Computed values

Crystal	Symmetry	Case	Functional	Result
tetragonal IrPtO4(1 0 0) surface	P-42_1m	4.6-Å-thick slab	GGA-PBE	surface energy γ 1.4 J m-2
rhombohedral Ga3AlP2As2	R3m	neutral Ga on the Al site, supercell size: 32 atoms	HSE06@PBE	computed maximum bandgap in the neighbourhood of the Fermi energy 1.692 eV; computed energy gap between occupied and unoccupied states 1.692 eV